LDA predicts that IrPt2Fe (space group Pmmm) (remark: not the ground state) has a mean density of states in a window of roughly ±0.2 eV centred on EF of 1.346 states/eV per atom, a mean Fermi velocity ⟨vF⟩ of 2.671 10⁵ m/s, a near-EF spin polarization of -0.13 % and a max. atomic spin moment ms of 2.731 Bohr magnetons.
PBEsol gives ordered CaZnGe0.5Sn0.5 (space group P-6m2, no. 187) (fixed Sr2Zn2GeSn cell) a mean density of states in a window of roughly ±0.2 eV centred on EF of 0.328 states/eV per atom.
mBEEF gives FeNbPdPt (space group I-4m2, no. 119) a mean density of states in a window of roughly ±0.2 eV centred on EF of 0.617 states/eV per atom, a mean Fermi velocity ⟨vF⟩ of 3.148 10⁵ m/s, a near-EF spin polarization of -48.40 % and a max. atomic spin moment ms of 2.543 Bohr magnetons.
SG4 predicts that TaAuCu (space group P-6m2) has a mean density of states in a window of roughly ±0.2 eV centred on EF of 0.319 states/eV per atom, a mean Fermi velocity ⟨vF⟩ of 6.095 10⁵ m/s, a polarization-averaged intraband plasma energy of 4.889 eV, a ħω_p,ab of 3.052 eV, a ħω_p,c of 7.285 eV and a product of resistivity and electron mean free path, averaged over directions of 14.54 10⁻¹⁶ Ω m².
HSE06 predicts that PdPt (space group I41/amd, no. 141) has a mean density of states in a window of roughly ±0.2 eV centred on EF of 1.300 states/eV per atom and a mean Fermi velocity ⟨vF⟩ of 3.377 10⁵ m/s.
revTPSS gives Ag2Ga2La (space group I4/mmm, no. 139) a mean density of states in a window of roughly ±0.2 eV centred on EF of 0.555 states/eV per atom.
LDA gives F6NaRh (space group R-3, no. 148) a mean density of states in a window of roughly ±0.2 eV centred on EF of 0.676 states/eV per atom, a near-EF spin polarization of -94.90 % and a max. atomic spin moment ms of 1.071 Bohr magnetons.
PBEsol gives In2Nb (space group P4/mmm, no. 123) a mean density of states in a window of roughly ±0.2 eV centred on EF of 0.370 states/eV per atom, a mean Fermi velocity ⟨vF⟩ of 5.798 10⁵ m/s, a modulus of rigidity (Hill average) of 30.40 GPa, a Hill Young's modulus EH of 83.07 GPa, an elastic stiffness c11 of 203.7 GPa and an elastic stiffness c12 of 37.67 GPa.